{"formula": "gas-phase dissociation CoCp(CO)(NCMe) → CoCp(NCMe) + CO", "case": "NCMe: acetonitrile", "xc": "r2SCAN-D4//ωB97X-D3(BJ)", "remark": "not checked against measurements; the double hybrid and the other functionals disagree; a ground state's spin is unsure", "bond dissociation energy at 0 K [eV]": 1.52}
{"formula": "gas-phase dissociation TePhCl → TePh + Cl", "xc": "CCSD(T)//ωB97X-D3(BJ)", "remark": "not checked against measurements", "bond dissociation energy at 0 K [eV]": 2.56}
{"formula": "gas-phase dissociation MoEtCl4 → MoCl4 + C2H5", "xc": "CCSD(T)//ωB97X-D3(BJ)", "remark": "not checked against measurements; some of this molecule's thresholds have a large triples correction", "bond dissociation energy at 0 K [eV]": 1.07}
{"formula": "the gas-phase dissociation TaO(OH)(OtBu)2 → TaO(OtBu)2 + OH", "xc": "ωB97M-V//ωB97X-D3(BJ)", "remark": "not checked against measurements", "bond dissociation energy at 0 K [eV]": 5.50}